Computed values

PET-OMAD-S+D3(BJ) (machine-learned potential) predicts that ScBi2SbSe6 (space group R3m) has a formation energy of -0.66 eV/atom. WC predicts that ordered WS1.75Se0.25 (space group Cm) (remark: doubtful: it includes the strain energy of another functional's geometry) has a formation energy of -0.87 eV/atom. rev-vdW-DF2 gives ZrSn3S8 (space group Pm) a formation energy of -0.78 eV/atom. GGA-PBEsol gives ordered Cs0.5K1.5Se3 (space group Cm) a formation energy of -0.80 eV/atom.